Calculated properties

At the GW (G₀W₀@PBEsol) level, tetragonal barium titanate in P4mm (+2.4% biaxial strain in the (110) plane) shows a computed band gap Eg of 3.41 eV. Measurements on BaTiO3 (P4mm) find a band gap of 3.3 eV (n-type).

At the LDA level, ordered InCl0.5I0.5 in Amm2 (+0.75% uniaxial strain along [010]) shows a computed band gap Eg of 0.56 eV.

According to r²SCAN, Sr4VOsO8 in Cmmm has a magnetic moment of 0.18 μB/atom.

At the PET-OMAD-S (machine-learned potential) level, LiRhIn2 in Fm-3m shows a heat of formation of -0.44 eV/atom.

According to SCAN, B1 calcium selenide (+0.75% uniaxial strain along [110]) has a reciprocal of the direction-averaged inverse hole effective mass of 0.429 m_e, an elastic strain energy of 0.437 meV/atom and a σ_uniaxial (tensile > 0) of 0.706 GPa.

According to GGA-PBEsol, Ga2AlAs3 in Imm2 (+1.6% biaxial strain in the (001) plane) has a lowest zone-center optical phonon frequency (negative if imaginary) of 75.82 cm-1.

According to PBE0@PBE, Sn3SiO8 in Cmmm (+2% biaxial strain in the (100) plane) has a computed minimum vertical band gap of 3.207 eV.

At the GGA-PBE level, K2CdSe2O6 in R-3m (-1% biaxial strain in the (0001) plane) shows a strain component in the direction normal to (0001) of 0.701 %.